When an unsupported 16-cation-layer ZrO$_{2}$ (100) slab cleaved from the tetragonal P42/nmc phase (indexing cell: 3.6 × 3.6 × 5.2 Å, adsorbates: none) is calculated with r2SCAN+rVV10 (remark: not checked against measurements), the mean cation Bader charge in cation layer 1 (counted from the surface, mean of both faces) is 2.62 e, the mean cation Bader charge in cation layer 2 (counted from the surface, mean of both faces) is 2.65 e, the mean cation Bader charge in cation layer 3 (counted from the surface, mean of both faces) is 2.66 e, the mean cation Bader charge in cation layer 4 (counted from the surface, mean of both faces) is 2.69 e, the mean cation Bader charge in cation layer 5 (counted from the surface, mean of both faces) is 2.68 e and the mean cation Bader charge in cation layer 6 (counted from the surface, mean of both faces) is 2.69 e.
We ran ωB97M-V//r2SCAN+rVV10 with a CCSD(T) cluster correction on the reaction AsH3(g) + Cl* → AsH2* + HCl(g) (exchange with a surface group; the two bonds swap partners) at a surface Ge atom next to Ge on Cl-covered Si(001)-2×1 (2.36 nm² cell) (remark: not checked against measurements; includes a rearrangement after desorption) and found that its overall barrier (largest rise from any state to a later one, desorption included) is 0.86 eV.
When YRu2Si2 (I4/mmm) is calculated with DFT-PBEsol (remark: not checked against measurements), the ballistic conductance per area (across the (001) plane) is 0.723 ×10¹⁵ S/m², the ballistic conductance per area (across the (100) plane) is 0.545 ×10¹⁵ S/m², the ballistic conductance per area (across the (110) plane) is 0.518 ×10¹⁵ S/m², the ballistic conductance per area (across the (101) plane) is 0.579 ×10¹⁵ S/m², the ballistic conductance per area (across the (111) plane) is 0.525 ×10¹⁵ S/m² and the ballistic conductance per area (mean over all planes) is 0.602 ×10¹⁵ S/m².
We ran r2SCAN+rVV10 on the reaction aniline → NHPh* + H* (by N-H scission) on Ru(0001)-(1×1)-H with H in fcc sites (1.01 nm² surface unit cell) and found that its N-H distance at the transition state (a bond that the reaction breaks) is 1.73 Å, its lower bound on the transition state's imaginary frequency is 586 cm-1 and its zero-point correction to the transition-state energy (relative to the separated reactants) is -0.19 eV.
When $\mathrm{H_{i}}$-$\mathrm{Ti_{Al}}$ in wurtzite aluminum nitride (P6$_{3}$mc) (ground-state structure at each charge state q) is calculated with DD-r2SCAN (remark: the pair may not be bound; not checked against measurements), the relaxation volume (charge +2, Fermi level at the valence band top) is 5.8 Å³, the relaxation volume (charge +2, Fermi level at the conduction band bottom) is 19.9 Å³, the slope of the formation energy with tensile biaxial strain in the (001) plane (charge +2, Fermi level at the valence band top) is 68 meV/%, the slope of the formation energy with tensile strain under uniaxial stress along [100] (charge +2, Fermi level at the valence band top, minimum over orientations) is -5 meV/% and the slope of the formation energy with tensile strain under uniaxial stress along [100] (charge +2, Fermi level at the valence band top, maximum over orientations) is 42 meV/%.
We ran PBEsol on HSE06 geometries on the point defect $\mathrm{Fe_{Hf}}$ in HZO (HfZrO$_{4}$) (Pc) (polar orthorhombic phase, Hf and Zr in alternate (001) planes, charge 0, spin 3, about C1 symmetry, nucleus: Zr with 7 O at 2.02 to 2.29 Å, 3.69 Å from the atom with the most spin) (remark: not checked against measurements; a lower, rearranged state exists; not a gapped ground state in this method) and found that its quadrupole coupling eQVzz/h of ⁹¹Zr is 21.4 MHz.
We ran PBE0-D3(BJ) on the gas-phase reaction MoCl5(SMe) → MoCl5 + SMe (remark: not checked against measurements) and found that its bond dissociation enthalpy at 298 K is 79.8 kJ/mol and its reaction entropy at 298 K and 1 bar is 158 J/(mol K).
When one sodium atom on an unsupported 1H-MoSe$_{2}$ monolayer with a pair of selenium vacancies stacked directly above one another in the two faces is calculated with r2SCAN+rVV10 (remark: not checked against measurements), the barrier to pass through the sheet from where it lands is 4.33 eV.